Computed values

rev-vdW-DF2 predicts that a (111) slab of ScSi (No. 63) (outer planes as cut: Si/Sc/Sc/Si at depths of 0.0/0.1/0.7/0.9 Å, axes: 4.0 × 9.9 × 3.7 Å) (remark: not checked against measurements) has a work function of 4.26 eV.

r²SCAN gives the Sn-N pair (Sn(Si)–N(i)) in Si (charge 0, Cs symmetry, atom: the defect's N, with 3 Si as neighbours) an on-site force constant (stiffest axis, with all other atoms held) of 34.5 eV/Å², an on-site force constant (middle axis, with all other atoms held) of 24.5 eV/Å² and an on-site force constant (softest axis, with all other atoms held) of 3.82 eV/Å².

r2SCAN with HSE06 band edges gives a N interstitial defect in β-Ga2O3 (No. 12) (remark: a lower state may be missing; a further charge may be stable) a highest stable charge of 3 e and a lowest stable charge of -1 e.

r2SCAN+rVV10 gives antipolar orthorhombic Pbca Hf0.5Zr0.5O2 with an iron cation fraction of 6.25% and a compensating oxygen-vacancy concentration of 1.56% of O sites (cell and ions relaxed to zero stress, single Hf15Zr15Fe2O63 SQS cell) (remark: not checked against measurements) a shortest edge of the pseudocubic cell of 5.006 Å, a middle edge of the pseudocubic cell of 5.068 Å and a longest edge of the pseudocubic cell of 5.221 Å.

LAK on r2SCAN geometries predicts that an O atom (bonded to 2 In and 2 Zn; 3.67 Å from the defect) (the lower in coupling of 2 such) at interstitial H (charge +1; as a hydroxyl; nearest metals Zn at 2.5 Å, Zn at 2.5 Å, In at 2.8 Å, In at 2.8 Å and Ga at 2.9 Å) in InGaZnO4 (amorphous, low density, 5.24 g/cm³) (remark: such values missed their lab check; a learned potential made the glass; includes a lasting rearrangement of the glass) has a quadrupole coupling C_Q of ¹⁷O of 0.92 MHz.

r²SCAN predicts that an In atom (bonded to 5 O; 3.77 Å from the defect) at an O vacancy holding one H (charge -1; as H on metal; the missing O was bonded to 3 In and 1 Zn; nearest metals Zn at 1.6 Å, In at 2.1 Å, In at 2.2 Å, In at 3.6 Å and In at 3.7 Å) in amorphous InGaZnO_x (In/Ga/Zn molar ratio 4/1/1) (remark: not checked against measurements; a learned potential made the glass; it may ionize in a larger cell; metals trap two of the electrons, and in HSE06 such forms are almost never as stable as charge +1; includes a lasting rearrangement of the glass; without the cell's charged background, about 0.2 eV higher per unit of positive charge; with the core hole its sign may differ) has an initial-state In 1s binding-energy shift (relative to its element's mean in the defect-free film) of 0.15 eV and an initial-state In 1s binding-energy shift (relative to the same atom without the defect) of -0.17 eV.

GGA-PBEsol gives polar o-HfO2 co-doped on the cation sublattice with Ga (12.5%) and Ta (12.5%) (cell and ions relaxed to zero stress, single Hf24Ga4Ta4O64 SQS cell) (remark: not checked against measurements) a mean optical permittivity of 5.23.

transition-state theory on r2SCAN-D4//PBE0-D3(BJ) predicts that the gas-phase reaction Sb(NiPr2)3 → Sb(NHiPr)(NiPr2)2 + propene (remark: not checked against measurements) has a log10 of the high-pressure rate constant in s⁻¹ (200 °C) of -15.1, a log10 of the high-pressure rate constant in s⁻¹ (300 °C) of -10.1 and a log10 of the high-pressure rate constant in s⁻¹ (400 °C) of -6.7.

r²SCAN predicts that F migration by the interstitial mechanism in Ru2Al3 (I4/mmm) (at the highest saddle for diffusion in three dimensions, F next to 2 Al and 2 Ru) has a vibrational energy ħω of F in the fixed host (lower of two modes across the path) of 56 meV and a vibrational energy ħω of F in the fixed host (higher of two modes across the path) of 75 meV.

r²SCAN predicts that an O dangling bond (backed by one Si) near the interface of SiO2 on Si(001) (3.8 Å into the amorphous SiO2 from interface 1, total charge 0, reaction: O-H + H′2 → O-H′ + HH′) (remark: one path at one site in one model; the same calculation in HSE06 missed its lab check) has an energy of the transition state relative to the neutral passivated site alone and H2 in the gas of 2.81 eV and an energy of the final state relative to the neutral passivated site alone and H2 in the gas of 0.00 eV.

scalar-relativistic MP2 predicts that the isolated neutral C–Zr diatomic system (lowest-energy electronic solution found, head-on encounter, energy as E_CM) (remark: not checked against measurements; less sure, as one determinant describes the pair poorly) has a distance of closest approach (at 100 eV) of 0.813 Å.

r2SCAN+rVV10 predicts that one H2O molecule in amorphous silicon oxycarbide with 9% C and no H (modelled as Si42C10O64) (at one cell's lowest site, centred 2.61 Å from the nearest atom of the undisturbed glass, closest contact H to O 2.09 Å) (remark: not checked against measurements; the glass is a bond-switching model; for the intact gas, which may also react with the glass) has a solution energy (from the free gas, negative if bound) of -0.60 eV and a zero-point correction to the solution energy of 0.09 eV.

r2SCAN on RPBE geometries predicts that substitutional Mn on the Fe site at the 1/2⟨111⟩ screw dislocation in Fe (No. 229) (slip vector 1/2⟨111⟩, line sense along ⟨111⟩, one defect per 7.4 Å of dislocation length) (remark: this method missed its lab check; relaxed with another moment than this method's; the guest's moment changes sign between sites or methods; functionals differ widely in iron) has a binding energy to the dislocation (positive if they attract) of 0.02 eV.

PBE0-D3(BJ)//ωB97X-D3(BJ) predicts that the gas-phase ion-pair formation e⁻ + Ru(allyl)I(CO) → RuI(CO)⁻ + allyl⁺ + e⁻ (remark: not checked against measurements) has a thermochemical threshold energy at 0 K of 8.81 eV.

CCSD(T)//PBE0-D3(BJ) predicts that the gas-phase reaction [CH3][N]1[SiH]2[N]([CH3])[C]12[CH3] → [CH3][N]1[Si]2[N]([CH3])[C]12[CH3] + H (remark: not checked against measurements) has a reaction enthalpy at 298 K of 304.9 kJ/mol.

LC-ωPBE-D3(BJ)/SMD//B3LYP-D4 predicts that the aqueous cleavage of the Ga-N bond of Ga(OH)2(H2O)-NHGa(OH)2(H2O) (a cluster model of GaN) by HCl (3 further explicit waters, etchant at 1 mol/L, its parts already together, a path on which the metal first binds the new group) (remark: this method missed its lab check; includes the metal's uptake of water; the metal may hold too few waters; forms with a further bridge, which can be much lower, were left out) has a Gibbs energy of the reactant complex relative to the separated reactants (25 °C) of -20.5 kJ/mol, a Gibbs energy of the intermediate relative to the separated reactants (with the bond whole and a new group other than water on the metal, 25 °C) of -54.9 kJ/mol, a Gibbs energy of the second transition state relative to the separated reactants (Ga-N breaks, 25 °C) of 7.4 kJ/mol and a Gibbs energy of the product complex relative to the separated reactants (25 °C) of -62.1 kJ/mol.

HSE06 ΔSCF on r2SCAN geometries predicts that an O atom (of a hydroxyl; neighbours In at 2.22 Å (which has 5 O), In at 2.28 Å (6 O), In at 2.42 Å (5 O); H at 0.973 Å; 0.97 Å from the defect) at interstitial H (charge +1; as a hydroxyl; nearest metals In at 2.6 Å, In at 2.8 Å, In at 2.9 Å, In at 3.0 Å and Ga at 3.1 Å) in amorphous In-Ga-Zn oxide (In:Ga:Zn = 2:2:1) (remark: a learned potential made the glass; without the cell's charged background, about 0.2 eV higher per unit of positive charge) has a core-level O 1s binding-energy shift (relative to its element's mean in the defect-free film) of 1.53 eV.

harmonic transition-state theory on rev-vdW-DF2 gives the reaction Al(Me-amd)(CH3)2* → Al(CH3)2* + Me-amd* on Al-terminated RuAl(100) (Me-amd: N,N'-dimethylacetamidinate) (remark: this method missed its lab check on barriers) a log10 of the forward rate constant in s⁻¹ (200 °C) of 5.9, a log10 of the forward rate constant in s⁻¹ (300 °C) of 7.5, a log10 of the forward rate constant in s⁻¹ (400 °C) of 8.6, a log10 of the backward rate constant in s⁻¹ (300 °C, per site at unit coverages) of 7.0 and a log10 of the reaction probability per collision from the gas (300 °C) of 0.0.

rev-vdW-DF2 predicts that CCC adsorbed on Ni/Si-terminated NiSi(111) has a shortest bond from adsorbate C to surface Si of 1.82 Å, a shortest bond from adsorbate C to surface Ni of 1.92 Å and a longest C-C bond length within the adsorbate of 1.43 Å.

r²SCAN predicts that Pt_ad on Pt-terminated I4/mmm Pt2Si(101) (without reconstruction, thermodynamically most stable termination) (remark: not checked against measurements; this ideal face wouldn't be stable in equilibrium) has an effective formation energy (against the bulk, stoichiometric crystal at 300 °C) of 1.42 eV.

r²SCAN predicts that Cu (No. 225) (uniaxial tension along [100] superimposed on a constant hydrostatic pressure of 8 GPa, other stress components relaxed, stress and strain relative to the hydrostatic state) (remark: past the first instability in r2SCAN) has a transverse strain (along [010], at 10% tensile strain) of -3.4 %, a transverse strain (along [010], at 12.5% tensile strain) of -3.9 %, a transverse strain (along [010], at 15% tensile strain) of -4.4 %, a transverse strain (along [010], at 17.5% tensile strain) of -4.9 %, a transverse strain (along [010], at 20% tensile strain) of -5.2 % and a transverse strain (along [010], at 22.5% tensile strain) of -5.6 %.

HSE gives a Si dangling bond (backed by two Si and one O) near the interface of HfO2/SiO2 on Si(001) (model 2) (0.6 Å into the Si from interface 1, the upper (001) face of Si against SiO2) (remark: one site in one model; shallow levels aren't counted) a stable charge with the Fermi level at the VBM of Si of 1 e and a stable charge with the Fermi level at the CBM of Si of -1 e.

rev-vdW-DF2//r2SCAN+rVV10 predicts that Hf(NMe2)4 adsorbed on Ge(100)-(2×1), with one Cl on each dimer atom (associative (non-dissociative) adsorption at 0.78 nm⁻²) (remark: not checked against measurements; the gap nearly closes, so it's sensitive to the cell and method; at best metastable, as a reacted form is lower in r2SCAN+rVV10) has an adsorption energy (negative if bound) of -0.62 eV.

HSE06 on r2SCAN geometries predicts that the recoil ejection of CH3 from the surface of α-cristobalite SiO2(101) with 2.4 OSiMe3 and 2.4 OH per nm² (COM kick to CH3 along the outward normal, 1 C-Si bond to slab, group's C at depth 1.00 Å from topmost atom, A_cell = 1.63 nm², T = 0 K) (remark: not checked against measurements) has a frozen-atom removal energy (to take neutral CH3 far away with every atom frozen) of 4.35 eV.

r2SCAN+rVV10//rev-vdW-DF2 gives Ni(Me-amd)2 adsorbed on Al/Ni-terminated NiAl(110) (Me-amd: N,N'-dimethylacetamidinate) (remark: the same calculation in rev-vdW-DF2 missed its lab check on binding energies) a harmonic free energy of adsorption at 10 Pa (200 °C) of -1.71 eV, a harmonic free energy of adsorption at 10 Pa (300 °C) of -1.35 eV and a harmonic free energy of adsorption at 10 Pa (400 °C) of -1.00 eV.

LDA predicts that wurtzite Al0.67Sc0.33N with Zn on 2.08% of the cation sites and Si on 2.08% of the cation sites (stress-free, one quasi-random Al30Sc16SiZnN48 cell, single domain) (remark: not checked against measurements) has a piezoelectric constant e33 of 2.87 C/m², a piezoelectric constant e31 of -0.80 C/m², a piezoelectric constant e15 of -0.27 C/m² and a piezoelectric constant e31,f of a clamped film of -2.94 C/m².

r²SCAN predicts that ZnO (wurtzite), Mg content 50% of cation sites ((0001) thin film, in-plane biaxial strain +1%, one Zn24Mg24O48 quasirandom supercell, homogeneous ferroelectric switching along the path through the planar h-BN-like configuration) (remark: not checked against measurements) has a switching barrier of 123.1 meV per formula unit and an energy of the reversed state relative to the start, with the dopants left in place of 0.0 meV per formula unit.

LDA on r2SCAN+rVV10 geometries gives a free-standing (001) film of 10 cation layers cut from rutile (P42/mnm) TiO2 (at -2% biaxial strain, bare) (remark: not checked against measurements) a surface energy (mean of both faces, relative to the equally strained crystal) of 1.60 J/m2 and a magnitude of the difference between its faces' vacuum levels of 0.08 eV.

GGA-PBEsol predicts that the band of the antisymmetric N-H stretch of hydrogen-bonded NH2 bonded to Si (one mode per cell) at the reacting site before the step N-MoF5* + NH3 → N-MoF4(NH2)* + HF (earlier: MoF6 binds at N-H and loses F as HF; one surface proton had also moved) on β-Si3N4(0001) with 6.0 NH2 and 6.0 NH per nm² (1.5 nm² cell) (remark: not checked against measurements; rough, from few k-points) has an infrared intensity (per cell, summed over both in-plane directions) of 73 km/mol.

B2GP-PLYP-D3(BJ)//ωB97X-D3(BJ) gives the electron-induced heterolytic cleavage InF2 → InF⁺ + F⁻ in the gas phase (remark: not checked against measurements) a thermochemical threshold energy at 0 K of 9.16 eV.

optB86b-vdW on r2SCAN geometries predicts that C-site Co in NbC (No. 225) (remark: not checked against measurements) has a solution energy (against bulk Co and diamond) of 2.42 eV.

CCSD(T)//ωB97X-D3(BJ) gives the gas-phase dissociative electron attachment e⁻ + LaMe → La + CH3⁻ (remark: not checked against measurements; spin-contaminated; an atom's spin-orbit lowering may be too small) a thermochemical threshold energy at 0 K of 2.60 eV.